DFT results

monoclinic zinc tungstate, Si-on-Zn substitution, 1 in 4; WC; net μ_spin per cell: 1.959 Bohr magnetons; maximum site-projected spin moment: 0.601 Bohr magnetons
Sc3PTe (P21/m), Br-on-Te substitution, 1 in 6; PBEsol (remark: doubtful: it relaxed to a cell whose proportions differ from the given one's by over 8%); density of states within about 0.4 eV of the Fermi energy: 0.819 states/eV per atom
Nb3TiC2Ge2 (P3m1), neutral C interstitial, 32-atom cell, from the pure elements; r2SCAN; E_f: 1.14 eV
cesium potassium indium bromide Cs2KInBr4 (P2/m), neutral native K interstitial, 32-atom cell, from the pure elements; MACE-MPA-0 (machine-learned potential); E_f: -0.47 eV
MgZr3 intermetallic (Pmmn), neutral Mg vacancy, 32-atom cell; LDA; density of states within about 0.4 eV of the Fermi energy: 1.184 states/eV per atom
MnCo2Sn intermetallic (Fm-3m), Pb-on-Sn substitution, 1 in 8; BEEF-vdW; density of states within about 0.4 eV of the Fermi energy: 0.468 states/eV per atom; spin polarization around the Fermi energy: 39.43 %; net μ_spin per cell: 40.41 Bohr magnetons; maximum site-projected spin moment: 3.234 Bohr magnetons
BaRh2B2 (I4/mmm); PBEsol; enthalpy of formation: -0.50 eV atom⁻¹
Ca3Ag2Zn intermetallic (Cmmm); r2SCAN; density of states within about 0.2 eV of the Fermi energy: 0.752 states/eV per atom
HfZrBi intermetallic (Pnma), (001) face, 14.2 Å film; r2SCAN; density of states within about 0.2 eV of the Fermi energy: 0.868 states/eV per atom
Sr4RhPt intermetallic (C2/c), (001) face, 5.6 Å film; PBEsol; work function φ: 2.40 eV
tantalum nickel antimonide TaNi9Sb2 (P4/mmm), W-on-Ta substitution, 1 in 4; LDA (remark: doubtful: it includes the strain energy of another functional's geometry); substitution energy: 1.38 eV
nickel aluminum phosphide Ni2AlP (P21/c), (001) face, 7.8 Å film; r2SCAN; calculated electronic band gap: 0.00 eV
barium hexafluorostannate (Fm-3m), neutral F vacancy, 32-atom cell; AM05; net μ_spin per cell: 1 Bohr magnetons; maximum site-projected spin moment: 0.532 Bohr magnetons
NbNi8 intermetallic (I4/mmm), (100) face, 7.5 Å film; HSE06; density of states within about 0.2 eV of the Fermi energy: 0.263 states/eV per atom; spin polarization around the Fermi energy: 13.67 %; maximum site-projected spin moment: 0.923 Bohr magnetons
VNiGa intermetallic (I4mm), (110) face, 11.3 Å film; LDA; density of states within about 0.2 eV of the Fermi energy: 0.913 states/eV per atom
BaPt2In intermetallic (R-3m); PBEsol; density of states within about 0.2 eV of the Fermi energy: 0.415 states/eV per atom; average vF: 5.533 10⁵ m/s; GH: 27.43 GPa; Young's modulus (Voigt–Reuss–Hill average): 71.79 GPa; stiffness matrix element C11: 140.9 GPa; stiffness matrix element C12: 67.74 GPa
lanthanum rhodium phosphide LaRh2P2 (I4/mmm), (100) face, 8.3 Å film; optB88-vdW (remark: doubtful: it includes the strain energy of another functional's geometry); specific surface energy: 1.55 J/m^2
HfTaSe2Te2 (P-1), neutral Te vacancy (next to 1 Hf and 2 Ta), 24-atom cell; HSE06+D3(BJ); density of states within about 0.4 eV of the Fermi energy: 0.269 states/eV per atom
magnesium molybdenum oxide Mg3MoO6 (R-3), neutral H interstitial, 40-atom cell, from the pure elements; mBEEF (remark: doubtful: it includes the strain energy of another functional's geometry); E_f: 0.41 eV
Y2RuNi (Fm-3m), neutral Ni vacancy, 32-atom cell, from the pure elements; SevenNet-l3i5 (machine-learned potential); E_f: 0.71 eV
Y8RuCu2 intermetallic (C2/m); MACE-MPA-0 (machine-learned potential); GH: 19.64 GPa; Young's modulus (Voigt–Reuss–Hill average): 53.39 GPa; isotropic Poisson ratio (VRH): 0.359; vL (polycrystal): 4.041 km s⁻¹; aggregate shear-wave velocity VS: 1.895 km s⁻¹; Debye temperature (elastic): 214.6 K
strontium calcium germanide SrCaGe (F-43m), Na-on-Ca substitution, 1 in 8; HSE06; calculated gap between the highest occupied and lowest unoccupied levels: 0.000 eV; maximum site-projected spin moment: 0.083 Bohr magnetons
Ba5GaSi2 (Fmmm), La substituting for Ba (13-fold site), 1 in 20; MS0 (remark: doubtful: it includes the strain energy of another functional's geometry); substitution energy: -0.21 eV
InAlPSb (11-20) surface (R3m), 8.4 Å film; HSE06; calculated electronic band gap: 1.47 eV